{"compound": "Fe₃Pd₃Pt₂", "space_group": "Cmmm", "method": "DFT (r2SCAN)", "EFG V_zz (Pt) [×10²¹ V/m²]": -5.28, "asymmetry parameter of the electric field gradient at Pt": 0.84}
{"compound": "Cu₂InAlTe₄", "space_group": "I4̄", "method": "r2SCAN+rVV10 and r2SCAN", "polaron mass for holes [m₀]": 0.51}
{"compound": "LaScTe₂", "space_group": "R3m", "method": "r2SCAN+rVV10", "EFG V_zz (La) [×10²¹ V/m²]": -2.12, "asymmetry parameter of the electric field gradient at La": 0.00, "unsigned quadrupole coupling constant (QCC) of La [MHz]": 10.6, "highest NQR transition frequency for La [MHz]": 2.26}
{"compound": "ordered Mg₀.₂Cd₀.₈S", "space_group": "R3m", "method": "r2SCAN with spin–orbit coupling", "ratio of electrical conductivity to relaxation time at 900 K without doping [×10¹⁸ per Ω m s]": 7.2e-05}
{"compound": "Nb2AuGa", "space_group": "P4/mmm", "method": "DFT (r2SCAN)", "unsigned quadrupole coupling constant (QCC) of Au [MHz]": 341, "highest NQR transition frequency for Au [MHz]": 171}
{"compound": "YOF (0001) (R3̄m)/ZnS (0001)A (P6₃mc) [4H polytype] stack", "method": "r2SCAN+rVV10", "ideal work of separation (W_sep) [J m-2]": 0.69, "minimum interfacial distance [Å]": 2.16, "interface dipole (ID) [eV]": -0.43}
{"compound": "α-Sr3(PO4)2", "space_group": "R-3m", "system": "at 300 K", "method": "DFT (r2SCAN)", "median mean free path Λ of thermal energy carriers [nm]": 5.2}
{"compound": "Er₂UO₆", "space_group": "Immm", "method": "DFT (r2SCAN)", "remark": "4f levels left out", "formation energy with SOC [eV atom⁻¹]": -3.812}
{"compound": "CrRhPt₂", "space_group": "P4/mmm", "method": "DFT (r2SCAN)", "width of the hyperbolic frequency range [eV]": 0.00}
{"compound": "NiRh3Ir3", "space_group": "P63/m", "method": "DFT (r2SCAN)", "θ_CW [K]": 142}
{"compound": "scheelite LuNbO4", "space_group": "I41/a", "system": "interstitial Nb, in the growth that favours it most", "method": "r2SCAN with HSE06 band edges", "remark": "further charges may be stable", "formation energy (E_F = E_g/2) [eV]": -0.35}
{"compound": "AgZn₂GaSe₄", "space_group": "Pm", "method": "DFT (r2SCAN)", "rms atomic displacement of silver per Cartesian direction at 0 K [Å]": 0.055, "rms atomic displacement of zinc per Cartesian direction at 0 K [Å]": 0.051, "rms atomic displacement of gallium per Cartesian direction at 0 K [Å]": 0.045, "rms atomic displacement of selenium per Cartesian direction at 0 K [Å]": 0.045}